DFT results

With LDA, we obtain for a neutral B vacancy in GaBS2 (P-6m2) (32-atom cell, from the pure elements) (remark: doubtful: it includes the strain energy of another functional's geometry) a formation energy of 2.7 eV.
Calculations on a neutral hafnium-site vacancy (V_Hf) (4-fold site) in Hf2ZrTiO8 (hafnium zirconium titanium oxide) (No. 82) (24-atom cell, chemical potentials of the pure elements) with PBE (remark: doubtful) yield a formation energy of 16.2 eV.